Calculated properties

ScTaN2O (Ima2); r²SCAN (remark: doubtful: it includes the strain energy of another functional's geometry); formation enthalpy: -2.07 eV atom⁻¹
TiAg4Te4 (#121); SCAN (remark: doubtful: it includes the strain energy of another functional's geometry); formation enthalpy: -0.29 eV atom⁻¹
Pt3PdLu4Si4 (#5); GGA-PBEsol (remark: doubtful: it relaxed to a cell whose proportions differ from the given one's by over 8%); formation enthalpy: -1.07 eV atom⁻¹
Ga3AlIn2P4As2 (#5); HSE; formation enthalpy: -0.46 eV atom⁻¹
Pt4ZrHfSc2La2 (#21); HSE; formation enthalpy: -1.08 eV atom⁻¹
NbW2S3Te3 (Cm), sheet, 1 layer; rev-vdW-DF2 (remark: doubtful: it includes the strain energy of another functional's geometry); formation enthalpy: -0.50 eV atom⁻¹
Ni4Pt5Co4 (#87); PET-OMat-S (machine-learned potential); formation enthalpy: -0.06 eV atom⁻¹
Zr2HfS2Te4 (#8); rVV10; formation enthalpy: -1.10 eV atom⁻¹
W3ZrHf2N6 (#143); LDA (remark: doubtful: it includes the strain energy of another functional's geometry); formation enthalpy: -1.62 eV atom⁻¹
InTiHfN (#164); r²SCAN; formation enthalpy: -1.16 eV atom⁻¹
HfU3N4 (Pm-3m); r²SCAN (remark: doubtful); formation enthalpy: -1.56 eV atom⁻¹
TaGeTe4 (#36); LDA (remark: doubtful: it includes the strain energy of another functional's geometry); formation enthalpy: -0.18 eV atom⁻¹
HfZr3S6Se2 (P2/m); optB88-vdW (remark: doubtful: it includes the strain energy of another functional's geometry); formation enthalpy: -1.82 eV atom⁻¹
In6Ag7 (#166); GGA-PBEsol; formation enthalpy: -0.02 eV atom⁻¹
Ni2PtRh3Co2 (#8); PET-OMat-S (machine-learned potential); formation enthalpy: 0.02 eV atom⁻¹
Sc8Ag4Zn3Cd (Fmm2); PET-OMat-S (machine-learned potential); formation enthalpy: -0.32 eV atom⁻¹
SnZrMoHfSe8 (#2); rev-vdW-DF2; formation enthalpy: -0.80 eV atom⁻¹
Mg2SrBa2As4 (#12); GGA-PBEsol; formation enthalpy: -1.01 eV atom⁻¹
Zn6Ti2Sc (#191); r2SCAN+rVV10; formation enthalpy: -0.27 eV atom⁻¹
AuAgSrSiTe3Se (#1); LDA (remark: doubtful: it includes the strain energy of another functional's geometry); formation enthalpy: -0.43 eV atom⁻¹
Zn3CuO4 (Pm-3m); vdW-DF-C09; formation enthalpy: -1.49 eV atom⁻¹
Y4ScCu5 (P4/mmm); MACE-MPA-0 (machine-learned potential); formation enthalpy: -0.24 eV atom⁻¹
PtTiY (#189); r2SCAN+D3(BJ); formation enthalpy: -0.87 eV atom⁻¹
PdYAs (#62); r²SCAN; formation enthalpy: -1.33 eV atom⁻¹